Crystal  Space group  System  Functional  Result
W2Ir3Co3  P-6m2  -  PBEsol  lattice constant a 5.349 Å; lattice constant c 4.184 Å
Hf2Zr2NbS10  P3m1  I substitutional on S (IS) (site 4 of 10), site fraction 1/30  r²SCAN+D3(BJ)  lattice constant a 3.604 Å; lattice constant c 29.72 Å; mean distance from the doped site to its 3 nearest neighbours 2.982 Å; change in volume per atom 1.861 %